DFT results

Formula & Space group & Case & Method & Remark & Result \\
\hline
OH-terminated m-ZrO$_2$(001) (7.5 bridging OH nm⁻²) & - & N atom (in C12H29N3Ta; bonded to 2 C and Ta) of the adsorbed product of the step O-H* + Ta(NtBu)(NEt2)3 → O-Ta(NtBu)(NEt2)2* + HNEt2, adsorbed at an areal density of 0.93/nm² & r²SCAN ΔSCF on r²SCAN+rVV10 geometries & its lab check passed, but had no case like this; the product may have lower forms & N 1s binding energy (referenced to the vacuum level of the adsorbate-free surface, calibrated to one measured line) 402.40 eV \\
transition state of the gas-phase protolysis MoH2(EtCp)2 + N2H4 → MoH(NH2NH)(EtCp)2 + H2 & - & reaction path with 2S+1 = 1 & ωB97X-D3(BJ) & - & hydrogen–hydrogen separation in the developing bond 1.57 Å; MBO(H–H) for the bond being formed 0.20 \\
cubic purple plague & Fm$\bar{3}$m & osmium dopant on an aluminum site, element-rich limits at μ$_i$ = μ$_i$(pure element) or where a vacancy formation energy reaches zero, other compounds neglected & PBEsol on r²SCAN geometries & not checked against measurements & defect formation energy of dissolved Os, Au-rich chemical potentials, bulk Os reference 2.40 eV; defect formation energy of dissolved Os, Al-rich chemical potentials, bulk Os reference 3.08 eV \\
diffusion of Be along the fcc Rh Σ5 (210)[001] symmetric tilt GB & - & - & PBEsol & the same calculation in r2SCAN missed its lab check & energy of substitutional Be above the most favourable Be configuration there 0.65 eV; Be interstitial(cy) energy relative to the Be ground-state configuration there 0.00 eV \\
amorphous HfO2 with 6.7 OH per nm² & - & Al atom (in AlCl2; bonded to 2 Cl, and to 2 O of the surface) of the adsorbed product of the step O-H* + AlCl3 → O-AlCl2* + HCl, coverage 0.84 per nm² & HSE06 ΔSCF on r²SCAN+rVV10 geometries & its lab check passed, but had no case like this; one small patch, and a learned potential made the glass; its calibration, in a metal, may not carry over; the product may have lower forms & Al 2p3/2 binding energy (referenced to the vacuum level of the adsorbate-free surface, calibrated to one measured line) 78.75 eV \\
amorphous Ga-Zn mixed oxide with a molar Ga-to-Zn ratio of 2:1 & - & O atom (bonded to 3 Ga; 2.63 Å from the defect) at an O vacancy holding two H (charge 0; as two H on metals; the missing O was bonded to 2 Ga and 1 Zn; nearest metals Ga at 1.7 Å, Zn at 1.8 Å, Ga at 2.1 Å, Ga at 3.0 Å and Ga at 3.3 Å) & r²SCAN & not checked against measurements; a learned potential made the glass; with the core hole its sign may differ & O 1s binding energy shift without final-state effects, relative to the O average in the defect-free film 0.41 eV; initial-state chemical shift of the O 1s XPS binding energy from the same atom's defect-free value 0.07 eV \\
β-phase Si$_3$N$_4$(0001) at coverages of 6.0 NH$_2$ nm⁻² and 6.0 NH nm⁻² & - & reaction N-SiI3* + NH3 → N-SiI2(NH2)* + HI (co-reactant's ligand exchange; following N-H* + SiI4 → N-SiI3* + HI; the grafted Si is bonded to one NH of the surface), calculated in a cell of 1.50 square nanometers & rev-vdW-DF2//r²SCAN+rVV10 & not checked against measurements & E$_{ads}$ before reaction (negative = bound) -0.44 eV; overall reaction energy ΔE (isolated reactants → isolated products) 0.19 eV; E$_{rxn}$ at the preferred site among those considered (non-interacting reactants to non-interacting products) 0.11 eV; relative energy of the adsorbed product state before desorption (separated reactants = 0) -0.14 eV; desorption energy of the gaseous byproduct 0.34 eV \\
the reaction CH3OH* → CH2OH* + H* on Ir(111) precovered with 9.7 O per nm² & - & 1.03 nm² cell & harmonic transition-state theory on optB88-vdW//rev-vdW-DF2 & the same calculation in rev-vdW-DF2 missed its lab check on clean surfaces' barriers; the barrier may be too high, as the path starts above the reactants' lowest state; the layer rearranges into a higher form than its reference, and a lower one may exist; the search may have missed a lower arrangement of the layer & common logarithm of the reaction probability per surface collision from the gas phase at 300 °C, layer blocking not included -9.7 \\
Os & P63/mmc & Co on Os's site at the I2 stacking fault on (0001) & PBEsol on r²SCAN geometries & not checked against measurements; the reference site may not be converged; this method finds another magnetic state & E$_{seg}$ at the site nearest the fault plane, negative for binding -0.098 eV \\
RhAl & Pm-3m & Ir on Rh's site, rich limits set by the pure elements or spontaneous vacancies, ignoring other compounds & r²SCAN & not checked against measurements & defect formation energy of dissolved Ir, Rh-rich chemical potentials, bulk Ir reference 0.04 eV; defect formation energy of dissolved Ir, Al-rich chemical potentials, bulk Ir reference -1.75 eV \\
bare Si(111), with adatoms and rest atoms (2×2) & - & O atom (in C5H7O2; bonded to C, and to Si of the surface; one of 2 alike) of reacted acetylacetone (enol) (split into C5H7O2 (on Si) and H (on Si)), coverage 0.65 per nm² & PBEsol ΔSCF on r²SCAN+rVV10 geometries & the real surface's full reconstruction is left out; other products may be lower; less sure, as electrons probably drifted into a level that the hole pulls down & O 1s binding energy (referenced to the vacuum level of the adsorbate-free surface, calibrated to one measured line) 537.58 eV \\
amorphous In-Zn mixed oxide with a molar In-to-Zn ratio of 1:5 & - & Zn atom (bonded to 4 O; 3.57 Å from the defect) at interstitial H (charge -1; as H on metal; nearest metals Zn at 1.7 Å, In at 1.9 Å, Zn at 2.7 Å, Zn at 2.8 Å and Zn at 3.0 Å) & r²SCAN & not checked against measurements; a learned potential made the glass; usually not the lowest form at this charge; includes a lasting rearrangement of the glass; without the cell's charged background, about 0.2 eV higher per unit of positive charge; with the core hole its sign may differ & Zn 1s binding energy shift without final-state effects, relative to the Zn average in the defect-free film 0.31 eV; initial-state chemical shift of the Zn 1s XPS binding energy from the same atom's defect-free value 0.08 eV \\
oxygen interstitial near the heterointerface of an amorphous ZrO$_2$ film on amorphous Al$_2$O$_3$ & - & 0.2 Å from interface 2 inside amorphous Al$_2$O$_3$, coordinated by 1 Al + 1 O + 2 Zr in the 0 charge state and by 1 Al + 2 Zr in the -2 state & r²SCAN & one site in one model; not converged with the cell's size; the same calculation in HSE06 missed its lab check & E$_t$ − E$_v$ (0/-2), a-ZrO$_2$ 1.29 eV \\
Cu_1 on Mo(211) & - & - & transition-state theory on RPBE with r²SCAN+rVV10's prefactor & the same calculation in r2SCAN+rVV10 missed its lab check on barriers & hop frequency per pathway in the second easiest direction at 25 °C 0.020 s⁻¹; hop frequency per pathway in the second easiest direction at 100 °C 14 s⁻¹; hop frequency per pathway in the second easiest direction at 250 °C 24000 s⁻¹; hop frequency per pathway in the second easiest direction at 400 °C 1.5e+06 s⁻¹ \\
Cl on 1L 1T-PtSe$_2$ (one adsorbed atom) & - & - & PBEsol & not checked against measurements & energy change on adsorbing an isolated atom on the surface (negative if bound) -1.556 eV \\
bare α-Al2O3(0001) & - & surface O atom (bonded to Al, and to W of the adsorbate; 0.8 Å above the adsorbate-free surface's top heavy atom) beside intact adsorbed WOCl4, coverage 0.73 per nm² & r²SCAN ΔSCF on r²SCAN+rVV10 geometries & its lab check passed, but had no case like this; partly dissociated, with a bond stretched by over 18%; at best metastable, as a reacted form is lower; a bond of the surface opens & O 1s core-level shift excluding final-state screening, relative to the same line of the substrate 2.72 eV \\
amorphous In-Zn oxide (In:Zn = 5:1) & - & Zn atom (bonded to 4 O at 1.92 to 2.08 Å), defect-free, quenched sample 7 & LAK on r²SCAN geometries & such values missed their lab check; a learned potential made the glass; the sign means little, as η is near 1 & ⁶⁷Zn quadrupolar coupling constant C_Q 29.1 MHz \\
4H-SiC & P63mc & N on C's site next to a vacancy of Si, on the hexagonal site of C and the quasi-cubic site of Si, net spin 2 μB at charge -1 and 1 μB at charge -2 & DD-r²SCAN & - & mass-weighted lattice relaxation ΔQ between the -1 and -2 charge states 0.71 amu^½ Å; max. atomic displacement, -1/-2 0.06 Å \\
zinc blende AlN with Ca on 12.5% of the cation sites and Sn on 12.5% of the cation sites & - & stress-free, one quasi-random Al36Ca6Sn6N48 cell & r²SCAN+rVV10 & not checked against measurements & relative energy (wurtzite phase = 0) 39.3 meV per formula unit \\
AlN(10$\bar{1}$0) with all Al on-top sites singly occupied by OH and all N on-top sites by H & - & band of the bend of NH bonded to three Al (the 3rd highest in wavenumber of 3 such; 2 modes per cell) at the reacting site after the step O-H* + MoO2Cl2 → O-MoO2Cl* + HCl, cell covering 0.9 square nanometres & PBEsol & not checked against measurements; the product may have lower forms & IR intensity per cell with the field normal to the surface 12 km/mol \\
hexagonal tungsten carbide & P$\bar{6}$m2 & fluorine atoms randomly occupying carbon lattice sites, concentration 6% on the carbon sublattice, 2.9 per 100 sites overall & r²SCAN on PBEsol geometries & - & N(E$_F$) 0.24 states/(eV atom) \\
S diffusion along the coincidence interface of Cu(001) with TiN(001) & - & matched at 13:9 surface cells, rotated by 33.7°, TiN strained by 1.5% and 1.5% & RPBE & the same calculation in r2SCAN missed its lab check; an idealized interface & energy of substitutional S above the most favourable S configuration there 0.00 eV; energy of the S_Cu–V_Cu pair relative to the most stable S state there 0.06 eV; S interstitial(cy) energy relative to the S ground-state configuration there 0.08 eV \\
hydroxylated anatase TiO$_2$(001) slab with 4.7 terminally bound OH per nm² of surface & - & Ti atom (in C6H15O3Ti; bonded to 3 O, and to 2 O of the surface) of the adsorbed product of the step O-H* + Ti(OEt)4 → O-Ti(OEt)3* + EtOH, adsorbed at an areal density of 0.78/nm² & HSE06 ΔSCF on r²SCAN+rVV10 geometries & its lab check passed, but had no case like this; the real surface's full reconstruction is left out; its calibration, in a metal, may not carry over; the product may have lower forms; less sure for a transition metal in a compound & Ti 2p3/2 binding energy (referenced to the vacuum level of the adsorbate-free surface, calibrated to one measured line) 463.12 eV \\
cubic boron nitride & F$\bar{4}$3m & complex of a magnesium dopant on a boron site and interstitial hydrogen, charge -2, Cs symmetry, local vibrational mode: the 2nd highest of 3, a bend or wag of H across its bond to B & r²SCAN & - & proportion of the vibrational mode's kinetic energy localised on the hydrogen of the defect 0.96; angular deviation from ⟨100⟩ of the motion of the hydrogen atom in the defect 20 ° \\